Calculated properties

Crystal, Space group, Case, Method, Remark, Result, experiment
L12 NiFe3, -, -, DFT (r2SCAN), -, average DOS within approximately ±0.2 eV of the Fermi level 0.995 states/eV per atom; spin polarisation in the vicinity of the Fermi level -74.75 %; maximum local spin moment 2.877 Bohr magnetons, -
trigonal Sn2CuAg, P-3m1, -, DFT (PBE), -, "average DOS within approximately ±0.2 eV of the Fermi level 0.361 states/eV per atom; average Fermi velocity 10.23 10⁵ m/s; intraband plasma frequency ω_p (isotropic average) 7.313 eV; ħω_p,ab 7.831 eV; Drude plasma frequency for light polarized along c 6.149 eV; product of resistivity and electron mean free path, averaged over directions 10.29 10⁻¹⁶ Ω m²", -
trigonal Zn2SrSi2, P-3m1, -, optB86b-vdW, -, average DOS within approximately ±0.2 eV of the Fermi level 0.551 states/eV per atom, -
trigonal Al2Ni2CoTi, P3m1, "biaxial ε_∥ = +3%, (0001) plane", LDA (VWN), -, average DOS within approximately ±0.2 eV of the Fermi level 0.846 states/eV per atom, -
CoPdSi2, P21/m, -, DFT (PBE), -, average DOS within approximately ±0.2 eV of the Fermi level 0.323 states/eV per atom, -
copper, -, -, DFT (r2SCAN), -, average DOS within approximately ±0.2 eV of the Fermi level 0.284 states/eV per atom; total energy with respect to the P63/mmc structure -3.86 meV per atom, -
tetragonal Ni3Ru3ZrSc, P-4m2, at p = 5 GPa, DFT-LDA, -, average DOS within approximately ±0.2 eV of the Fermi level 0.956 states/eV per atom, -
MoSnTe4, -, ultrathin sheet, DFT (PBEsol), -, average DOS within approximately ±0.2 eV of the Fermi level 0.716 states/eV per atom, -
trigonal ReSnPtS6, P3m1, -, DFT (PBE), -, average DOS within approximately ±0.2 eV of the Fermi level 0.265 states/eV per atom; spin polarisation in the vicinity of the Fermi level 74.88 %; maximum local spin moment 0.628 Bohr magnetons, -
monoclinic HfTaTe4, P2/m, -, PW91, -, average DOS within approximately ±0.2 eV of the Fermi level 0.513 states/eV per atom, -
tetragonal Pd3Fe, P4/mmm, -, revPBE, not the ground state, average DOS within approximately ±0.2 eV of the Fermi level 0.746 states/eV per atom; average Fermi velocity 4.731 10⁵ m/s; spin polarisation in the vicinity of the Fermi level -40.87 %; maximum local spin moment 3.022 Bohr magnetons, "Pd3Fe (Cu3Au type, Pm-3m): ordered moment = 2.72 μB (for Fe, ordered state)"
rock-salt TiN, Fm-3m, -3% uniaxial strain along [001], DFT (PBEsol), -, average DOS within approximately ±0.2 eV of the Fermi level 0.395 states/eV per atom; average Fermi velocity 7.402 10⁵ m/s; strain energy E_s 17.26 meV per atom; applied uniaxial stress (σ > 0 for tension) -21.38 GPa, -
Ag5AuSn2, Pmm2, -, DFT (r2SCAN), -, average DOS within approximately ±0.2 eV of the Fermi level 0.284 states/eV per atom, -
monoclinic NiCoFe2, P2/m, -, DFT-LDA, -, average DOS within approximately ±0.2 eV of the Fermi level 1.163 states/eV per atom; average Fermi velocity 2.419 10⁵ m/s; spin polarisation in the vicinity of the Fermi level -48.36 %; maximum local spin moment 2.396 Bohr magnetons, -
Co3Pd, Imm2, -, DFT (PBEsol), -, average DOS within approximately ±0.2 eV of the Fermi level 0.906 states/eV per atom; average Fermi velocity 3.298 10⁵ m/s; spin polarisation in the vicinity of the Fermi level -69.07 %; maximum local spin moment 1.742 Bohr magnetons, -
Cr3Si-type triniobium aluminide, -, -, DFT (PBEsol), "doubtful: the average over energy may be far from the value at the Fermi level itself, and can even change the other way", average DOS within approximately ±0.2 eV of the Fermi level 1.524 states/eV per atom, -
Pt2SSeTe2, P3m1, -, r2SCAN+rVV10, -, average DOS within approximately ±0.2 eV of the Fermi level 0.460 states/eV per atom, -
orthorhombic TiTaSi2, Pmmm, -, DFT (PBEsol), -, average DOS within approximately ±0.2 eV of the Fermi level 0.546 states/eV per atom; average Fermi velocity 5.010 10⁵ m/s, -
SiGa, Fm-3m, -, DFT (PBEsol), -, average DOS within approximately ±0.2 eV of the Fermi level 0.416 states/eV per atom; average Fermi velocity 13.67 10⁵ m/s; total energy with respect to the I-4m2 structure 49.62 meV per atom, -
trigonal PbSi2CGe2, P3m1, "biaxial ε_∥ = -1.6%, (0001) plane", vdW-DF-C09, -, average DOS within approximately ±0.2 eV of the Fermi level 0.282 states/eV per atom, -
A15 trivanadium silicide, -, at the lattice parameters of V3Ge, DFT (PBEsol), "doubtful: the average over energy may be far from the value at the Fermi level itself, and can even change the other way", average DOS within approximately ±0.2 eV of the Fermi level 1.552 states/eV per atom, -
ruthenium, -, at p = 2 GPa, DFT (PBEsol), -, average DOS within approximately ±0.2 eV of the Fermi level 0.759 states/eV per atom; average Fermi velocity 7.053 10⁵ m/s, -
SnPbGeTe4, -, ultrathin sheet, DFT (r2SCAN), -, average DOS within approximately ±0.2 eV of the Fermi level 0.486 states/eV per atom, -
Pd5NiGe3, Amm2, +3.6% uniaxial strain along [010], DFT (PBEsol), -, average DOS within approximately ±0.2 eV of the Fermi level 0.242 states/eV per atom; strain energy E_s 5.462 meV per atom; applied uniaxial stress (σ > 0 for tension) 3.255 GPa, -
trigonal Ni2PtMn3Sb3, P3m1, "biaxial ε_∥ = -3%, (0001) plane", DFT (r2SCAN), -, average DOS within approximately ±0.2 eV of the Fermi level 0.233 states/eV per atom; spin polarisation in the vicinity of the Fermi level 59.81 %; maximum local spin moment 3.948 Bohr magnetons, -
monoclinic ordered Zr0.25Ti0.75Si0.75Ge0.25, Pm, -, WC, -, average DOS within approximately ±0.2 eV of the Fermi level 0.308 states/eV per atom, -
rhombohedral TaTiCN, R3m, -, DFT (PBE), -, average DOS within approximately ±0.2 eV of the Fermi level 0.342 states/eV per atom; average Fermi velocity 6.554 10⁵ m/s, -
Fe2PtNi, R-3m, -, PW91, -, average DOS within approximately ±0.2 eV of the Fermi level 0.874 states/eV per atom; average Fermi velocity 3.544 10⁵ m/s; spin polarisation in the vicinity of the Fermi level -60.63 %; maximum local spin moment 2.729 Bohr magnetons, -
cubic potassium hexachlorotungstate(IV), Fm-3m, -, DFT (PBEsol), -, average DOS within approximately ±0.2 eV of the Fermi level 1.107 states/eV per atom, -
hexagonal PbSc2ZnO6, P-6m2, -, DFT (PBEsol), doubtful, average DOS within approximately ±0.2 eV of the Fermi level 0.098 states/eV per atom, -
ZrReS4, P-6m2, on the lattice of MoReS4, PBE+D3(BJ), -, average DOS within approximately ±0.2 eV of the Fermi level 0.826 states/eV per atom, -
trigonal Sn2AlAu, P-3m1, at the lattice parameters of AuInSn2, WC, -, average DOS within approximately ±0.2 eV of the Fermi level 0.405 states/eV per atom; average Fermi velocity 9.463 10⁵ m/s, -